aluminum antimonide [F-43m, no. 216], cleavage on the (111) plane, split across an interplanar gap of 2.67 Å, exposing aluminum on one face and antimony on the opposite face | r2SCAN meta-GGA | rigid separation energy (at a rigid opening of 0.15 Å): 0.055 J/m² | rigid separation energy (at a rigid opening of 0.3 Å): 0.187 J/m² | rigid separation energy (at a rigid opening of 0.45 Å): 0.359 J/m² | rigid separation energy (at a rigid opening of 0.6 Å): 0.550 J/m² | rigid separation energy (at a rigid opening of 0.66 Å): 0.629 J/m² | rigid separation energy (at a rigid opening of 0.8 Å): 0.811 J/m²
iridium [Fm-3m, no. 225], cleavage through a sheet of interstitial B in the (111) plane, boron sheet concentration 3.91/nm², equivalent to 1 in every 4 primitive planar cells, neutral supercell, split at an interlayer distance of 2.22 Å | r2SCAN meta-GGA | rigid separation energy (rigidly separated, far apart): 4.517 J/m²
molybdenum [Im-3m, no. 229], cleavage through a sheet of Li on Mo sites in the (100) plane, lithium sheet concentration 2.52/nm², equivalent to 1 in every 4 primitive planar cells, neutral supercell, split at an interlayer distance of 1.58 Å | r2SCAN meta-GGA (remark: r2SCAN probably overstates the clean faces' magnetism) | rigid separation energy (at a rigid opening of 0.25 Å): 0.382 J/m² | rigid separation energy (at a rigid opening of 0.45 Å): 1.024 J/m² | rigid separation energy (at a rigid opening of 0.61 Å): 1.620 J/m² | rigid separation energy (at a rigid opening of 0.65 Å): 1.771 J/m² | rigid separation energy (at a rigid opening of 0.9 Å): 2.682 J/m² | rigid separation energy (at a rigid opening of 1.4 Å): 4.130 J/m²
diplatinum silicide [I4/mmm, no. 139], cleavage on the (110) plane, split across an interplanar gap of 1.39 Å, exposing platinum on one face and silicon on the opposite face | r2SCAN meta-GGA | rigid separation energy (at a rigid opening of 1.05 Å): 2.592 J/m² | rigid separation energy (at a rigid opening of 1.4 Å): 3.184 J/m² | rigid separation energy (at a rigid opening of 1.9 Å): 3.694 J/m² | rigid separation energy (at a rigid opening of 2.6 Å): 4.069 J/m² | rigid separation energy (at a rigid opening of 3.6 Å): 4.285 J/m² | rigid separation energy (rigidly separated, far apart): 4.365 J/m²